Formula  Symmetry  Case  Method  Remark  Result
Sr4AlVO8  C2/m  -  GGA-PBE  -  density 5.007 g/cm³; mean distance to the nearest neighbour 2.089 Å; lattice constant a 13.18 Å; lattice constant b 3.828 Å; lattice constant c 7.644 Å; β of the conventional cell 106.9 °
ScYO3  R32  -  GGA-PBEsol  -  energy of formation -3.61 eV/atom
monoclinic WReSeTe$_3$  Pm  -  RPBE  -  density of states within about 0.4 eV of the Fermi level 0.365 states/eV per atom
Ba2CoCuO6  P-3m1  -4.5% uniaxial strain along [0001]  GGA-PBEsol  -  volume 12.8 Å³/atom
MgHf2O5  Cmcm  -  GGA-PBEsol  -  shear modulus (Hill average) 66.53 GPa; Young's modulus (Hill average) 175.4 GPa; Poisson's ratio (Hill average) 0.318; longitudinal speed of sound in a polycrystal 5.835 km/s; transverse speed of sound in a polycrystal 3.013 km/s
rhombohedral ordered In$_{0.5}$Ga$_{0.5}$As  R$\bar{3}$m  -  r2SCAN+rVV10  -  volume 20.7 Å³/atom
TaHfC2  P-6m2  -  PET-MAD-S 1.6 (machine-learned potential)  -  energy of formation -0.30 eV/atom
tetragonal CoNiCu  I4mm  -  GGA-PBE  -  net moment 0.72 μB/atom
tetragonal Hf$_2$N$_2$O  I4/mmm  at 4.5 GPa  HSE06@PBE  -  calculated band gap 3.13 eV
PtTe  R-3m  +0.5% biaxial strain in the (0001) plane  vdW-DF-cx  -  density of states within about 0.2 eV of the Fermi level 0.518 states/eV per atom; mean Fermi velocity 7.416 10⁵ m/s; energy relative to the unstrained cell 0.842 meV/atom; mean in-plane stress, positive in tension 0.924 GPa
tetragonal Na$_2$Mg$_2$CS  P4mm  +0.75% biaxial strain in the (001) plane  SevenNet-l3i5 (machine-learned potential)  -  energy relative to the unstrained cell 0.477 meV/atom; mean in-plane stress, positive in tension 0.546 GPa
tetragonal ordered Fe$_2$As$_{0.5}$P$_{0.5}$  P4mm  +2.4% biaxial strain in the (001) plane, other dimensions held  SevenNet-0 (machine-learned potential)  -  energy relative to the unstrained cell 10.26 meV/atom; mean in-plane stress, positive in tension 5.322 GPa
rhombohedral Cr$_2$AlVSe$_6$  R3  -  GGA-PBE  doubtful: it includes the strain energy of another functional's geometry  energy of formation -0.68 eV/atom
PbPS$_3$  -  sheet  HSE06@PBE  -  ionization energy 6.63 eV
orthorhombic LaMn$_2$Zn$_3$  Cmcm  -  GGA-PBE  -  volume 18.8 Å³/atom
monoclinic ordered In$_{0.2}$Ga$_{0.4}$Al$_{0.4}$As  Cm  -  GGA-PBE  -  hole mass (harmonic mean over directions) 0.102 m_e
hexagonal ThIrPb  P$\bar{6}$2m  -  PET-OMat-S (machine-learned potential)  -  lowest optical phonon at the zone centre (negative if imaginary) 50.52 cm⁻¹
monoclinic As$_2$SiWO$_8$  Pm  -  HSE06@PBE  -  calculated band gap 3.68 eV
Co2AlO4  Imma  -  r²SCAN  -  net moment 0.00 μB/atom
tetragonal CaVSi  P4/nmm  on the lattice of CaMnSi  GGA-PBE  -  calculated band gap 0.00 eV
A15 Ta$_3$Au  -  -  SevenNet-0 (machine-learned potential)  -  energy of formation -0.07 eV/atom
MoTe$_2$ (molybdenum ditelluride)  -  sheet  GGA-PBEsol  -  electron affinity 3.75 eV
rhombohedral ordered SnSe$_{0.5}$Te$_{0.5}$  R$\bar{3}$m  -  LDA  -  volume 28.0 Å³/atom
tetragonal ordered Ba$_{0.5}$Sr$_{0.5}$TiO$_3$  P4/mmm  +0.75% biaxial strain in the (001) plane  LDA  -  mean electron mass 0.54 m_e
Zr$_2$InN MAX phase  -  -  GGA-PBEsol  -  energy of formation -1.24 eV/atom
rhombohedral LuAl$_3$O$_6$  R3  -  MACE-MPA-0 (machine-learned potential)  -  volume 9.8 Å³/atom
monoclinic LiAlSbNbO$_6$  Pm  -  GGA-PBEsol  -  density 4.814 g/cm³; mean distance to the nearest neighbour 1.890 Å; lattice constant a 4.182 Å; lattice constant b 3.738 Å; lattice constant c 7.608 Å; β of the conventional cell 91.92 °
orthorhombic ordered Ta$_{0.5}$Nb$_{0.5}$Bi  Imm2  -  PET-MAD-S 1.6+D3(BJ) (machine-learned potential)  -  lowest optical phonon at the zone centre (negative if imaginary) 92.92 cm⁻¹
monoclinic ordered Sc$_{0.75}$Al$_{0.25}$N  P2$_1$/m  -  r²SCAN  -  volume 10.7 Å³/atom
B2 ZrRu  Pm$\bar{3}$m  -  PET-OMAD-S (machine-learned potential)  -  bulk modulus 184 GPa
monoclinic ordered W$_{0.5}$Mo$_{0.5}$O$_3$  P2$_1$/m  +1% biaxial strain in the (001) plane  rev-vdW-DF2  -  longest distance from O to its first shell of neighbours 2.077 Å; strain normal to the (001) plane -1.501 %
tetragonal Mo$_2$RuCo  P4/mmm  -  MACE-MPA-0 (machine-learned potential)  -  energy of formation 0.07 eV/atom